r2SCAN+rVV10 gives wz-GaN:Mg,Mo with 6.25% Mg and 2.08% Mo as percentages of all cation sites (stress-free, one quasi-random Ga44Mg3MoN48 cell, uniform polarization reversal through the layered hexagonal structure) (remark: this method missed its lab check; real films switch at far lower fields) an intrinsic coercive field for forward switching, from the steepest slope of the energy path of 35.9 MV/cm and a theoretical intrinsic coercivity from the steepest slope of the polarization-reversal path, backward of 37.1 MV/cm. HSE gives an O vacancy near the interface of Hf₀.₅Zr₀.₅O₂ on SiO₂ on Si(001) (3.6 Å into the amorphous Hf0.5Zr0.5O2 from interface 2, the first interface of SiO2 with Hf0.5Zr0.5O2, at a site bonded to 1 Hf + 3 Zr, Fermi level at the VBM of Si, against O2 molecules) (remark: one site in one model; not checked against measurements) an E_form(q = 0) of 5.09 eV. r2SCAN+rVV10 gives the etch step Cl(g) → Cl (on its neighbour Si), with the surface's Si-Si parted (the first reaction of Cl• near the Si-Si back bond of (*Si)2(*SiH)SiCl) on Si(100)-(2×1), with one H on each dimer atom (1.18 nm² cell) (remark: this method missed its lab check on barriers; a barrierless path may exist; another bond may react more easily; its electronic state is in doubt; semilocal DFT tends to lower or remove radicals' barriers; the etchant has already bound at the start; the path was followed in a higher electronic state; the saddle may be that of another motion) an activation energy from the initial state of 0.24 eV. RPBE//rev-vdW-DF2 predicts that Mo(CH₃)Cl₄* + H* -> MoCl₄* + CH₄* on Mo (111) (remark: this method puts whole depositions too far uphill) has a reaction energy at infinite separation of the adsorbed species of 0.09 eV.